Computed values

ωB97X-D3(BJ) gives the pre-reactive complex for gas-phase ligand exchange between MoO2Br2 and AlH(CH3)2 to form MoH(O)2Br and Al(CH3)2Br (spin singlet) a Mo-Br distance (bond that the reaction breaks) of 2.39 Å, a Mo-Br Mayer bond order (bond that the reaction breaks) of 1.12, a Al-H distance (bond that the reaction breaks) of 1.69 Å, a Al-H Mayer bond order (bond that the reaction breaks) of 0.52, a Mo-H distance (bond that the reaction forms) of 2.06 Å and a Mo-H Mayer bond order (bond that the reaction forms) of 0.40.

r2SCAN predicts that the polar Pca2₁ phase of ZrO2 with 6.25 cat.% Lu and 6.25 cat.% Ta (zero external stress, single Zr28Lu2Ta2O64 SQS cell, concerted ferroelectric switching by O migration across the cation layers via Pbcm) (remark: the same calculation in r2SCAN+rVV10 missed its lab check; real films switch at far lower fields) has an intrinsic coercive field from the path's steepest slope (forward) of 15.0 MV/cm and an intrinsic coercive field from the path's steepest slope (backward) of 15.0 MV/cm.

r²SCAN on r²SCAN+rVV10 geometries gives a surface O atom (bonded to 2 Si; 4.9 Å below the surface's top heavy atom; one of 17 alike) of amorphous SiO2 with 2.1 OSiMe3 and 2.1 OH per nm² (remark: one small patch, and a learned potential made the glass; the surface is metastable, as it has a lower form) a Bader charge of O (ground state) of -1.61 e, a Bader charge of O (with the core hole, counting its charge) of -0.90 e and a range of the initial-state O 1s shifts over the like atoms (highest less lowest) of 0.95 eV.

r²SCAN+rVV10 predicts that a cluster of 4 Ag atoms on a WSe2 monolayer (most stable cluster geometry obtained, surface reaction not included) (remark: this method missed its lab check) has a binding energy per atom against isolated adatoms (positive if bound) of 0.94 eV, an energy to detach one atom as an isolated adatom of 1.48 eV, an energy per atom relative to the bulk metal of 1.52 eV, a binding energy per atom against free atoms (positive if bound) of 1.65 eV and an energy to split into adsorbed clusters of 2 and 2 atoms of 1.39 eV.

HSE06 predicts that interstitial Ta in β-Ga2O3 [C2/m] (with the pure elements as reservoirs) (remark: a lower state may be missing; a hybrid suits this metal reservoir poorly; not checked against measurements) has a formation energy with Fermi level at valence band top (charge +3) of -6.34 eV.

RPBE at r²SCAN's lattice predicts that a pair made of C on the Si site and substitutional Mg on the Si site in 4H-CSi (4H host, defect charge 0, C1 with pseudo-Cs symmetry) (remark: the ground state's spin is unsure) has a bond length C-C (the shortest at the defect) of 1.431 Å.

rev-vdW-DF2//r²SCAN+rVV10 predicts that ClF3 on fluorinated m-HfO2(-111), surface F density 18.3 × 10¹⁴ cm⁻² (molecularly adsorbed at 0.76 per nm²) (remark: not checked against measurements; partly dissociated, with a bond stretched by over 18%; the surface is metastable, as it has a lower form; a bond of the surface opens) has an adsorption energy (negative if bound) of -0.74 eV.

LDA predicts that wurtzite ZnO with Li on 8.33% of the cation sites and Sc on 8.33% of the cation sites (stress-free, one quasi-random Zn40Li4Sc4O48 cell, single domain) (remark: not checked against measurements) has a piezoelectric constant e33 of 1.30 C/m², a piezoelectric constant e31 of -0.73 C/m², a piezoelectric constant e15 of -0.47 C/m² and a piezoelectric constant e31,f of a clamped film of -1.54 C/m².

r²SCAN+rVV10 predicts that an unsupported 8-cation-layer (001) slab cleaved from ferroelectric o-ZrO2 (Pca21) (c as the polar axis, each termination takes up 2 H2O per cell of area 27 Å², terminations named for their as-cleaved polarity) (remark: not checked against measurements; the film left that phase as it relaxed, and what it became depends on the search) has a mean bond length of O bound to 3 cations (at the polarization's negative face) of 2.07 Å, a mean Bader charge of O bound to 3 cations (at the polarization's negative face) of -1.30 e, a mean bond length of OH bound to 2 cations (at the polarization's negative face) of 2.20 Å and a mean Bader charge of OH bound to 2 cations (at the polarization's negative face) of -0.70 e.

PBEsol predicts that the band of the Al-N stretch of NH2 bonded to Al (mixed with the motion of the slab's own bonds; one mode per cell) on AlN(10-10), with one NH2 on each top Al and one H on each top N (0.9 nm² cell) (remark: not checked against measurements) has an infrared intensity (per cell, field normal to the surface) of 49 km/mol.

CCSD(T)//PBE0-D3(BJ) gives the gas-phase reaction AlH(N(CH3)2)2 → AlH2(N(CH3)2) + CH3NCH2 (remark: the same calculation in ωB97M-V missed its lab check) a reaction enthalpy at 298 K of 165.8 kJ/mol.

PBEsol predicts that the (3 3 -2) face of Si2W (C11b structure, unreconstructed, vicinal to (110), second lowest-energy edge termination in PBEsol at midway chemical potentials, whose least coordinated atom is Si with 5 neighbours, stoichiometric) (remark: not checked against measurements) has a work function of 4.53 eV.

HSE06 predicts that substitutional Cu on the Si site in zinc blende Si0.5Ge0.5 (an ordered alloy, charge 0, spin 1/2, about Cs symmetry, nucleus: Si with 4 Ge at 2.40 to 2.41 Å, 5.99 Å from the atom with the most spin) (remark: not the lowest state that a search found; not HSE06's ground state; probably depends on the cell's size; a mean over unlike nuclei or directions; sensitive to the k-mesh) has a net spin on the atom (in its Voronoi cell) of 0.044 electrons, a net s spin on the atom (in its PAW sphere) of 0.003 electrons, a net p spin on the atom (in its PAW sphere) of 0.016 electrons and a net d spin on the atom (in its PAW sphere) of 0.002 electrons.

rev-vdW-DF2 gives NO adsorbed on Al-terminated Al3Ti(110) a shortest bond from adsorbate N to surface Al of 1.90 Å, a shortest bond from adsorbate N to surface Ti of 2.06 Å, a shortest bond from adsorbate O to surface Al of 1.88 Å, a shortest bond from adsorbate O to surface Ti of 2.09 Å and a N-O bond length within the adsorbate of 1.47 Å.

RPBE//rev-vdW-DF2 gives the reaction SiH2I2* → SiH2I* + I* on Si-terminated PtSi(011) (axes b < a < c) precovered with 3.8 CH2CHCH2 per nm² (1.58 nm² cell) (remark: the barrier may be too high, as the path starts above the reactants' lowest state) a reverse activation barrier from the separately adsorbed products of 1.88 eV and an energy of the transition state relative to the gas-phase reactant of 1.72 eV.

transition-state theory on rev-vdW-DF2//r²SCAN+rVV10 predicts that dicarbonyl(cyclopentadienyl)(ethyl)ruthenium adsorbed on bare Pt(111) surface (1.07 nm² surface unit cell, gas-phase pressure of 10 Pa) (remark: this method missed its lab check on desorption; its electronic state is in doubt) has a log10 of the equilibrium fractional coverage by the intact molecule, ignoring reactions (250 °C) of 0.0.

scalar-relativistic r²SCAN gives an isolated neutral Cl–Pb atom pair (lowest-energy state found, with respect to the isolated atoms) (remark: not checked against measurements; lacks spin-orbit coupling, which matters here) an interaction energy (1.6 Å apart) of 12.19 eV, an interaction energy (1.8 Å apart) of 2.731 eV, an interaction energy (2 Å apart) of -1.556 eV and an interaction energy (2.2 Å apart) of -3.316 eV.

r2SCAN predicts that the Σ43 (335)[1-10] symmetric tilt grain boundary in rock-salt TiC (remark: not checked against measurements) has a work of separation to the crystal's plain, relaxed faces of 7.45 J/m² and a work of cleaving the perfect crystal on the boundary's planes of 9.54 J/m².

r²SCAN+rVV10 gives polar orthorhombic (Pca21) Hf0.5Zr0.5O2 with Sr on 3.12% of the cation sites and compensating vacancies on 1.56% of the O sites ((001) layer biaxially strained by -1%, one Zr16Hf15SrO63 quasirandom cell, no configurational averaging) (remark: not checked against measurements) a computed band gap (counting any defect levels) of 4.11 eV.

r2SCAN predicts that Ru at the Σ5 (210)[001] symmetric tilt grain boundary in fcc Cu (most stable site, one solute atom per 0.86 nm²) has a shortest Ru-Cu distance from the solute of 2.62 Å, a Bader charge of the Ru solute of -0.15 e, a Hirshfeld magnetic moment of the Ru solute of 0.71 μB and a Voronoi volume of the Ru solute of 13.6 Å³.

LC-ωPBE-D3(BJ)/SMD//B3LYP-D4 with no outer waters predicts that the solution-phase equilibrium C2H4NO2⁻ + [Ca(H2O)9]²⁺ ⇌ [Ca(C2H4NO2)(H2O)5]⁺ + 4 H2O (solvent: water) (ligand, in any protonation state: glycinate) (remark: the same calculation in ωB97M-V/SMD missed its lab check; the method's mean absolute error on like measurements is 8.8 log units) has a log10 of the binding constant at 25 °C of 11.8.

B3LYP-D4/C-PCM predicts that the second transition state in the aqueous cleavage of the Si-O bond of SiH(OSiH3)2-OSiH3 (a cluster model of hydrogen silsesquioxane) by H3PO4 (3 further explicit waters, etchant at 1 mol/L, associative path; at this point: Si-O breaks and H transfer) has a Si-O distance (bond to the leaving group) of 1.868 Å and a magnitude of the imaginary frequency of 506 cm-1.

HSE06 predicts that a Co interstitial defect in monoclinic ordered In0.125Al0.875N [Cm] (ordered alloy, elemental reference states for all atomic chemical potentials) (remark: a lower state may be missing; a hybrid suits this metal reservoir poorly; not checked against measurements) has a formation energy with Fermi level at valence band top (charge -1) of 9.54 eV.

r²SCAN+rVV10 gives parallel bilayer GaSe (lower)/SnSe2 (upper) under interlayer sliding (initial stacking AbbA BcA, final stacking AbbA CaB) (stacking listed bottom to top, anions in uppercase, layers strained to a common in-plane lattice constant) (remark: not checked against measurements) a lattice constant of 3.780 Å, a biaxial strain of the GaSe layer of 0.79 %, a biaxial strain of the SnSe2 layer of -0.92 %, a change in the electrostatic potential step (vacuum above minus below) of 53.9 mV, a switchable 2D polarization (half the magnitude of the change in the vertical dipole per area) of 0.239 pC/m and an interlayer binding energy (in AbbA BcA stacking) of 15.36 meV/Å².